Formula & Space group & Method & Mean separation ⟨d⟩ between gold and its 2 closest neighbors [Å] \\
\hline
Sr2AgAuAsPO8 & Amm2 & r²SCAN & 2.139 \\